Compound	Symmetry	System	Functional	Remark	Smallest-magnitude principal component of the indium-115 hyperfine interaction [MHz]	Principal ¹¹⁵In hyperfine coupling constant of intermediate magnitude [MHz]	Principal ¹¹⁵In hyperfine coupling constant of largest magnitude [MHz]
bixbyite In2O3	Ia-3	Hf on In's site next to interstitial F, charge +1, spin 1/2, on the In site with 6 O at a mean 2.19 Å, about C1 symmetry, nucleus: In with 6 O at 2.11 to 2.34 Å, 2.34 Å from the atom with the most spin	HSE06	a lower, rearranged state exists; the isotropic part lacks core polarization	-35.6	-35.6	-39.5